Calculated properties

[hybrid DFT (HSE06)] Ag2ZnZrSe4 in Fmm2: median photon energy hν for optical transitions = 4.838 eV
[rVV10] WMoTe4 in Cmm2: harmonic mean of the directional hole effective masses = 1.568 m_0
[HISS] Pt7Ag6 in R-3m: calculated energy band gap = 0.00 eV
[PET-MAD-S 1.6 (machine-learned potential)] Cs2CaCl4 in I4/mmm: enthalpy of formation = -2.54 eV/atom
[DFT (r2SCAN)] HfZr2Au in P4/mmm: length of lattice vector a = 3.219 Å, unit-cell parameter c = 8.205 Å, density = 10.90 g/cm^3, mean nearest-neighbor separation = 3.026 Å, average nearest-neighbor distance around Au (CN = 12) = 3.064 Å
[DFT (r2SCAN)] MgWN2 in P63/mmc: harmonic mean of the directional hole effective masses = 0.370 m_0
[hybrid DFT (HSE06)] Mo3NiB3 in Cmcm, chromium incorporated on the molybdenum sublattice (15-fold site), site fraction 1/18: density of electronic states g(E) within roughly 0.4 eV on either side of the Fermi level = 0.276 states/eV per atom
[hybrid DFT (HSE06)] MgAgCu2 in I4/mmm, (100)-oriented surface, t_film = 3.8 Å (remark: doubtful: it includes the strain energy of another functional's geometry): surface energy γ = 1.04 J m-2
[r2SCAN+rVV10] MgCd4Se2Te3 in Cm, (010)-oriented surface, t_film = 6.7 Å (remark: doubtful: it includes the strain energy of another functional's geometry): surface energy γ = 0.43 J m-2
[GW (G0W0 from r2SCAN)] hexagonal BaBr2 in P-62m, (10-10)-oriented surface, t_film = 14.6 Å: calculated lowest direct bandgap = 6.531 eV
[DFT (PBEsol)] NaAg2Cl3 in I4/mmm: elastic stiffness coefficient c44 = 8.51 GPa, ν (Hill average) = 0.385, aggregate compressional wave velocity VP = 3.639 km/s, speed of sound (shear waves, polycrystal) = 1.576 km/s, ΘD (elastic) = 193.4 K
[DFT (PBEsol)] Sc2NiZn3 in R-3m: density of electronic states g(E) within roughly 0.4 eV on either side of the Fermi level = 0.851 states/eV per atom
[DFT (PBEsol)] YNbSn in P4/nmm, (100)-oriented surface, t_film = 10.4 Å (remark: doubtful): density of electronic states g(E) within roughly 0.2 eV on either side of the Fermi level = 1.031 states/eV per atom
[hybrid DFT (HSE06)] RbInMo2O8 in P-3m1, neutral molybdenum vacancy, 36 atoms per supercell: calculated maximum gap around the Fermi energy = 3.382 eV, calculated E_LUMO − E_HOMO = 3.382 eV, total spin magnetic moment of the cell = 6 μ_B, maximum site-projected spin moment = 1.816 μ_B
[DFT (r2SCAN)] W2MoCo3 in Pmm2, neutral cobalt vacancy (next to 6 Co, 1 Mo and 5 W), 36 atoms per supercell: density of electronic states g(E) within roughly 0.4 eV on either side of the Fermi level = 1.083 states/eV per atom
[hybrid DFT (HSE06)] SrPtCuAs2 in P4/nmm, (100)-oriented surface, t_film = 4.3 Å: work function = 3.66 eV
[EV93] Ag2CuAl2 in R-3m, (0001)-oriented surface, t_film = 10.7 Å (remark: doubtful): density of electronic states g(E) within roughly 0.2 eV on either side of the Fermi level = 0.279 states/eV per atom
[DFT (PBEsol)] YSeO3F in P21/c, (001)-oriented surface, t_film = 10.6 Å: ionization energy = 7.33 eV
[r2SCAN+D3(BJ)] Hf3Ta2Se10 in C2/m, ultrathin sheet, number of layers: 1: cleaving energy = 0.39 J m-2
[hybrid DFT (HSE06)] K2PbSnGeSe4 in Cm: enthalpy of formation = -0.73 eV/atom
[DFT (PBEsol)] Ti2Nb5Mo in I4/mmm, tantalum incorporated on the niobium sublattice (8-fold site), 10% Ta doping: density of electronic states g(E) within roughly 0.4 eV on either side of the Fermi level = 1.446 states/eV per atom
[TASK] Ca2VO4 in Pbam, (010)-oriented surface, t_film = 13.7 Å: net magnetic moment μ = 0.14 μ_B/atom
[r2SCAN+rVV10+SOC] La3NiAl5 in P31m: density of electronic states g(E) within roughly 0.4 eV on either side of the Fermi level = 0.607 states/eV per atom
[DFT (PBEsol)] HfZr2 in P6/mmm, neutral zirconium vacancy, 36 atoms per supercell: density of electronic states g(E) within roughly 0.4 eV on either side of the Fermi level = 1.061 states/eV per atom